Calculations on interstitial K in β-Si3N4 in P63/m with DD-RSH-CAM (remark: this charge state isn't settled) yield a minimum K–N interatomic distance in charge state -1 of 2.48 Å.

Calculations on the Si–Cl bond-breaking reaction between the F⁻ anion and SiH₃-Cl with water as solvent (3 further explicit waters, etchant at 1 mol/L, associative path) with ωB97M-V/SMD//B3LYP-D4 (remark: this method missed its lab check; no saddle was found, so a constrained structure stands in for it; in ωB97M-V/SMD it lies below a neighboring minimum, so is no barrier from that side) yield a free energy of the Si–F bond-forming transition state TS1 relative to the isolated reactants at 25 °C of 28.6 kJ mol⁻¹.

With DFT (r2SCAN), we obtain for an In atom (bonded to 6 O; 3.90 Å from the defect) at an O vacancy holding one H (charge +1; as H on metal; the missing O was bonded to 4 In; nearest metals In at 2.1 Å, In at 2.2 Å, In at 2.3 Å, In at 2.6 Å and In at 3.5 Å) in amorphous mixed oxide of indium, gallium and zinc in the atomic proportions 10:1:1 (remark: not checked against measurements; a learned potential made the glass; without the cell's charged background, about 0.2 eV higher per unit of positive charge; with the core hole its sign may differ) an In 1s binding energy shift without final-state effects, relative to the In average in the defect-free film of 0.02 eV and an In 1s BE shift (initial state only, same atom, defective minus pristine) of -0.02 eV.

Calculations on the gas-phase dissociation AsH(OMe)⁺ → As(OMe) + H⁺ with ωB97M-V//ωB97X-D3(BJ) (remark: not checked against measurements) yield a reaction energy for dissociation at 0 K of 8.40 eV.

Calculations on the dissociation of adsorbed NH₂NH into adsorbed NHNH and H on Ir(111) with r2SCAN+rVV10//rev-vdW-DF2 (remark: the same calculation in rev-vdW-DF2 missed its lab check) yield a barrier height from the adsorbed reactant to the transition state of 1.14 eV.

With harmonic transition-state theory on optB88-vdW//rev-vdW-DF2, we obtain for CH₃OH* → CH₃O* + H* on Co/Si-terminated CoSi(100) (remark: the same calculation in rev-vdW-DF2 missed its lab check on barriers) a log10(k_1/s⁻¹), forward step, T = 200 °C of 5.9, a log10(k_1/s⁻¹), forward step, T = 300 °C of 7.0, a log10(k_1/s⁻¹), forward step, T = 400 °C of 7.9, a log10 of the reverse reaction rate per site in s⁻¹ at unit coverages and 300 °C of 2.7 and a reactive sticking coefficient at 300 °C (log10) of -2.3.

With r2SCAN on rescaled PBEsol geometries, we obtain for a freestanding 0.68 nm (111) film of Pt in Fm3̄m (3 atomic layers, 300 K, current along [1-21]) (remark: not checked against measurements) a ballistic-limit G/W of 15.3 G₀/nm, a ballistic conductance per unit cross-sectional area of 1.74 ×10¹⁵ S/m², a per-area ballistic conductance ratio (G/A)/(G/A)_bulk of 0.845 and a σ/σ_bulk (same constant τ) of 0.730.

Calculations on one N2 molecule in PSG with a 1:8 P:Si atomic ratio (modeled as Si₃₂P₄O₇₄) (at one cell's lowest site, centred 2.73 Å from the nearest atom of the undisturbed glass, closest contact N to O 2.74 Å, at rest) with r2SCAN+rVV10 (remark: the glass is a bond-switching model) yield an overall charge on the molecule by Bader partitioning of -0.01 e, an intramolecular bond distance of 1.111 Å, a largest shift in position of a host atom of 0.14 Å and an energy cost of deforming the glass of 0.03 eV.